Computed values

When a Ga atom (bonded to 4 O at 1.81 to 1.88 Å) in a-InGaZnO₄ at a low density of 5.53 g/cm³ (undefected host, quenched structure no. 6) is calculated with HSE06 on r2SCAN geometries (remark: such values missed their lab check; a learned potential made the glass; the sign means little, as η is near 1), the ⁷¹Ga QCC (C_Q) is 7.9 MHz.